formula, system, method, remark, mixing energy relative to isostructural SnSe and PbSe sheets [meV/atom]
SnPbSe2, ultrathin sheet, HSE06 hybrid DFT, doubtful: it includes the strain energy of another functional's geometry, 1.610